PBEsol ΔSCF on r2SCAN+rVV10 geometries gives a surface Mo atom (bonded to 2 O, H and 10 Mo; 1.1 Å below the adsorbate-free surface's top heavy atom; one of 3 alike) beside reacted trisilylamine (split into H6NSi3 (on Mo and O) and 3 × H (on Mo)) on Mo(110), with half a layer of O in threefold hollows (2×1) (coverage 0.89 per nm²) (remark: its lab check passed, but had no case like this; other products may be lower) a core-level Mo 3d5/2 binding energy (from the Fermi level, calibrated to one measured line) of 228.25 eV and a core-level Mo 3d5/2 binding-energy shift (relative to the substrate's own line) of 0.35 eV.